otherwise uncovered silicon (001) surface with 2×1 periodicity, reaction CH2* → CH* + H* (decomposition of an adsorbed fragment; the group's H moves to a surface Si atom that is bonded to its site) bridging neighbouring atoms of two dimers in one row (Si and Si), 2.36 nm² cell / r²SCAN+rVV10 / H-Si distance at the transition state (a bond that the reaction forms) 1.66 Å / C-H distance at the transition state (a bond that the reaction breaks) 1.70 Å / lower bound on the transition state's imaginary frequency 1214 cm-1